Computed values

Task: estimate the r2SCAN result for Ru_Al substitutional defect at the coincidence-site interface of RuAl(110) and TiN(111) with Ti termination of TiN (one antisite atom per 1.64 nm², matched at 13:21 surface cells, rotated by 11.3°, TiN strained by 1.7% and -1.2%) (remark: not checked against measurements; an idealized interface, with no sites tried inside the TiN).
Answer: lowest segregation energy, referenced to a substitutional site in bulk RuAl (negative values favour segregation) -0.48 eV

Q: What does HSE06 give for MnP-type WP [Pnma] (r2SCAN structure, axes b < a < c)?
A: The ballistic conductance per unit area across the (111) plane is 0.418 ×10¹⁵ S/m².

Q: What does r2SCAN-D4//ωB97X-D3(BJ) give for the gas-phase ion-pair formation e⁻ + RhCp(C2Me2) → RhCp⁻ + MeC≡CMe⁺ + e⁻ (C2Me2: 2-butyne) (remark: not checked against measurements; the double hybrid and the other functionals disagree)?
A: The thermochemical threshold at 0 K is 11.09 eV.

Task: estimate the PBEsol result for ruthenium atom in place of scandium at the Σ5 [001](310) symmetric tilt grain boundary in L12 Al3Sc (one solute atom per 1.06 nm²) (remark: not checked against measurements).
Answer: Rice-Wang change in work of separation per solute atom, solute left in its as-cleaved position (negative if embrittling) 1.61 eV